We ran revTPSS on N8Si5Sn (#166) and found that its computed lowest direct band-gap energy E_dir is 2.524 eV.
We ran PBE0@PBE on Cd6Hg2MgTe10Zn (#6) and found that its computed lowest direct band-gap energy E_dir is 1.619 eV.
We ran HSE06@PBE on O4Sn3Zn (#99) and found that its computed lowest direct band-gap energy E_dir is 2.257 eV.
We ran PBE0@PBE on rubidium hexafluoroplatinate(IV) (#164) (+1.5% shear, axes [11-20] and [1-100]) and found that its computed lowest direct band-gap energy E_dir is 5.507 eV.
When strontium zirconate (#74) (with the lattice vectors of SrRuO3) is calculated with r2SCAN, the computed lowest direct band-gap energy E_dir is 4.444 eV.
When K3Cl2Br (P-3m1) (+1% biaxial strain in the (0001) plane) is calculated with PBE0, the computed lowest direct band-gap energy E_dir is 6.771 eV.
We ran LDA on Ba2LaSbO6 (R-3) (+1% biaxial strain in the (0001) plane) and found that its computed lowest direct band-gap energy E_dir is 4.146 eV.
We ran PBE+D3(BJ) on Cd3MgS6Zn2 (#156) (+1.5% axial strain in the [1-100] direction) and found that its computed lowest direct band-gap energy E_dir is 1.493 eV.